First-principles data

With r²SCAN-D4//ωB97X-D3(BJ), we obtain for the gas-phase dissociative electron attachment e⁻ + GaMe2(OPh) → GaMe(OPh) + CH3⁻ (remark: not checked against measurements) a thermochemical threshold energy at 0 K of 3.09 eV. Calculations on dissociative ionization of gaseous SnCl by electron impact to form Sn⁺ + Cl + 2 e⁻ with ωB97M-V//ωB97X-D3(BJ) (remark: not checked against measurements) yield a thermochemical threshold energy at 0 K of 10.92 eV. Calculations on the gas-phase dissociative ionization e⁻ + CrO2I2 → CrO2I + I⁺ + 2 e⁻ with r²SCAN-D4//ωB97X-D3(BJ) (remark: not checked against measurements; the double hybrid and the other functionals disagree; includes a large, rough spin-orbit shift) yield a thermochemical threshold energy at 0 K of 12.59 eV. With r²SCAN-D4//ωB97X-D3(BJ), we obtain for the gas-phase dissociative electron attachment e⁻ + Hf(O)H2 → Hf(O)H⁻ + H (remark: not checked against measurements) a thermochemical threshold energy at 0 K of 1.68 eV. Calculations on the gas-phase dissociative ionization e⁻ + RuCp(dmpd) → RuCp⁺ + dmpd + 2 e⁻ (dmpd: 2,4-dimethylpentadienyl) with ωB97M-V//ωB97X-D3(BJ) (remark: not checked against measurements) yield a thermochemical threshold energy at 0 K of 10.80 eV. With r²SCAN-D4//ωB97X-D3(BJ), we obtain for the gas-phase dissociative ionization e⁻ + Mo(CO)2(PMe3) → Mo(CO)(PMe3)⁺ + CO + 2 e⁻ (remark: not checked against measurements) a thermochemical threshold energy at 0 K of 8.54 eV. Calculations on the Cl-loss channel forming Ti(NH₂)₃⁻ in DEA to gaseous TiCl(NH₂)₃ with r²SCAN-D4//ωB97X-D3(BJ) (remark: not checked against measurements; a ground state's spin is unsure) yield a thermochemical threshold energy at 0 K of 4.87 eV. Calculations on the gas-phase dissociative ionization e⁻ + Hf(MeCp)2Me → Hf(MeCp)Me + MeCp⁺ + 2 e⁻ with ωB97M-V//ωB97X-D3(BJ) (remark: not checked against measurements; spin-contaminated; a ground state's spin is unsure) yield a thermochemical threshold energy at 0 K of 12.69 eV. Calculations on the CoClBr + Br⁺ + 2e⁻ channel in the electron ionization of gas-phase CoClBr₂ with PBE0-D3(BJ)//ωB97X-D3(BJ) (remark: not checked against measurements) yield a thermochemical threshold energy at 0 K of 13.20 eV. With ωB97M-V//ωB97X-D3(BJ), we obtain for the gas-phase dissociative ionization e⁻ + Ga(CF3)3 → Ga(CF3)2⁺ + CF3 + 2 e⁻ (remark: not checked against measurements) a thermochemical threshold energy at 0 K of 10.96 eV. With ωB97M-V//ωB97X-D3(BJ), we obtain for the gas-phase dissociative ionization e⁻ + InMe3(NHMe2) → InMe3⁺ + HNMe2 + 2 e⁻ (remark: not checked against measurements) a thermochemical threshold energy at 0 K of 8.87 eV. With ωB97M-V//ωB97X-D3(BJ), we obtain for the H₂O⁺ + BCl + 2e⁻ fragmentation channel of gas-phase BCl(OH₂) under electron impact (remark: not checked against measurements) a thermochemical threshold energy at 0 K of 12.58 eV.